Computed values

## (110)-oriented Au6PdMg surface [Fmmm, No. 69], 4.7 Å thick film
HSE06 hybrid DFT results
remark: doubtful
electron work function: 5.11 eV